Simulation summary

## RbPbPS4 [Pnma, #62]
r2SCAN+rVV10 results
calculated minimum direct band gap with spin-orbit coupling: 2.52 eV

## Tl2HgSiS4 [I-42m, #121]
r2SCAN+rVV10 results
calculated minimum direct band gap with spin-orbit coupling: 1.20 eV

## iodine trioxide [P-1, #2]
r2SCAN+rVV10 results
calculated minimum direct band gap with spin-orbit coupling: 2.57 eV

## CsNa2Au3Sb2 [R-3m, #166]
r2SCAN+rVV10 results
calculated minimum direct band gap with spin-orbit coupling: 0.06 eV

## C16H13NO6W [P-1, #2]
r2SCAN+rVV10 results
calculated minimum direct band gap with spin-orbit coupling: 2.99 eV

## AsIF8 [C2/c, #15]
r2SCAN+rVV10 results
calculated minimum direct band gap with spin-orbit coupling: 3.18 eV

## C11H18INO6 [P21, #4]
r2SCAN+rVV10 results
calculated minimum direct band gap with spin-orbit coupling: 4.27 eV

## LiZrRuSb [F-43m, #216]
r2SCAN results
calculated minimum direct band gap with spin-orbit coupling: 2.09 eV